Computed values

Q: What does r²SCAN give for Co2ZnGe2 (No. 51)?
A: The principal EFG component Vzz at the Zn site is 5.15 ×10²¹ V/m², the EFG asymmetry parameter η at the Zn site is 0.22, the magnitude of e²qQ/h at the Zn site is 15.2 MHz and the highest zero-field quadrupole resonance frequency of the Zn nuclei is 4.51 MHz.

Q: What does r²SCAN give for La2Pd4PtGe3 (P-4m2)?
A: The principal EFG component Vzz at the La site is 1.91 ×10²¹ V/m², the EFG asymmetry parameter η at the La site is 0.61, the magnitude of e²qQ/h at the La site is 9.52 MHz and the highest zero-field quadrupole resonance frequency of the La nuclei is 1.96 MHz.

Q: What does r²SCAN+rVV10 give for C10H8MnO6 (No. 15)?
A: The principal EFG component Vzz at the Mn site is -4.16 ×10²¹ V/m², the EFG asymmetry parameter η at the Mn site is 0.84, the magnitude of e²qQ/h at the Mn site is 33.2 MHz and the highest zero-field quadrupole resonance frequency of the Mn nuclei is 9.02 MHz.

Task: estimate the r²SCAN+rVV10 result for BiCO3 (No. 166).
Answer: principal EFG component Vzz at the Bi site -164 ×10²¹ V/m², EFG asymmetry parameter η at the Bi site 0.00, magnitude of e²qQ/h at the Bi site 1675 MHz, highest zero-field quadrupole resonance frequency of the Bi nuclei 279 MHz, principal EFG component Vzz at the C site 3.76 ×10²¹ V/m² and EFG asymmetry parameter η at the C site 0.00

Q: What does r²SCAN+U give for Sr2GdCu2NbO8 (No. 140)?
A: The principal EFG component Vzz at the Nb site is -10.2 ×10²¹ V/m², the EFG asymmetry parameter η at the Nb site is 0.00, the magnitude of e²qQ/h at the Nb site is 78.8 MHz and the highest zero-field quadrupole resonance frequency of the Nb nuclei is 13.1 MHz.

Q: What does r²SCAN+rVV10 give for LiRhCl4 (No. 10)?
A: The principal EFG component Vzz at the Li site is 0.098 ×10²¹ V/m², the EFG asymmetry parameter η at the Li site is 0.24, the magnitude of e²qQ/h at the Li site is 0.095 MHz, the highest zero-field quadrupole resonance frequency of the Li nuclei is 0.048 MHz, the principal EFG component Vzz at the Rh site is -8.49 ×10²¹ V/m² and the EFG asymmetry parameter η at the Rh site is 0.06.

Q: What does r²SCAN give for SrZn2GeSi (I4mm)?
A: The principal EFG component Vzz at the Si site is 2.53 ×10²¹ V/m² and the EFG asymmetry parameter η at the Si site is 0.00.

Q: What does r²SCAN+rVV10 give for BaZn (P63/mmc)?
A: The principal EFG component Vzz at the Ba site is 1.06 ×10²¹ V/m², the EFG asymmetry parameter η at the Ba site is 0.00, the magnitude of e²qQ/h at the Ba site is 6.06 MHz and the highest zero-field quadrupole resonance frequency of the Ba nuclei is 3.03 MHz.